formula  functional  remark  rate per path of hopping on the terrace (25 °C) [s⁻¹]  rate per path of hopping on the terrace (100 °C) [s⁻¹]  rate per path of hopping on the terrace (250 °C) [s⁻¹]  rate per path of hopping on the terrace (400 °C) [s⁻¹]
lone Sn adatom at a step of Au(100) whose edge runs along a close-packed row  transition-state theory on RPBE with r2SCAN+rVV10's prefactor  the same calculation in r2SCAN+rVV10 missed its lab check on barriers  24  3800  1.2e+06  3e+07